At the r²SCAN level, PdCuGa2 (space group Fm-3m) shows an electronic density of states near the Fermi level (within about 0.2 eV) of 0.201 states/eV per atom, an avg. Fermi velocity vF of 12.39 10⁵ m/s, a direction-averaged Drude plasma frequency of 7.656 eV and a ρ0λ averaged over transport directions of 10.64 10⁻¹⁶ Ω m².
At the HSE06 level, CuNaS (space group F-43m) shows a mass density of 3.660 g/cm^3, a mean nearest-neighbour distance of 2.595 Å, an a-axis length of 5.993 Å and an average distance from the Cu site to its 4 nearest neighbors of 2.595 Å.
At the HSE06 level, AlGa2NP2 (space group Imm2) (at 4 GPa) shows a calculated Eg (direct) of 1.254 eV.
According to LDA, Ag3Pd4 (space group I4/mmm) (remark: doubtful: it includes the strain energy of another functional's geometry) has a ΔEf of 0.01 eV atom⁻¹.
At the TASK level, B2NP (space group R3m) shows an effective mass of electrons of 0.38 m_0.
At the HSE06 level, W3TiC4 (space group Pmm2) shows a calculated VBM–CBM gap of 0.00 eV.
At the PET-OMat-S (machine-learned potential) level, Zn5CdCuSe7 (space group R3m) shows an atomic volume of 24.0 Å3/atom.
According to revTPSS, V2CuAl (space group P4/mmm) has an electronic density of states near the Fermi level (within about 0.2 eV) of 0.880 states/eV per atom and an avg. Fermi velocity vF of 3.104 10⁵ m/s.
According to CAM-B3LYP, Cs2K2Cd4AsP3 (space group Cm) (at 0.5 GPa) has a calculated Eg (direct) of 3.145 eV.
According to HSE06, CdZr2 (space group P63/mmc) (on the lattice of Zr2In) has an electronic density of states near the Fermi level (within about 0.2 eV) of 1.122 states/eV per atom.
At the DD-RSH-CAM level, ScRbF2BrCl (space group I4/mmm) shows a calculated VBM–CBM gap of 8.39 eV.
According to LDA, BeCu2Br4 (space group I-42m) has an average high-frequency dielectric constant of 4.437, a polarization-averaged long-wavelength refractive index of 2.106 and a birefringence (ne − no) of -0.016.
According to PBEsol, MgCa4S5 (space group Immm) has a static εr of 16.2.
According to LDA, SrCd2PbTeSe3 (space group Pm) has an atomic volume of 29.9 Å3/atom.
At the PET-OMAD-S (machine-learned potential) level, ZrRhNiCu (space group Pmmm) (+4.5% uniaxial strain along [001]) (remark: without LO-TO splitting) shows a highest-frequency Γ mode without LO–TO splitting of 224 cm^-1.
At the PET-OMAD-S (machine-learned potential) level, AlGa2NAs2 (space group P3m1) shows a K0 of 82 GPa.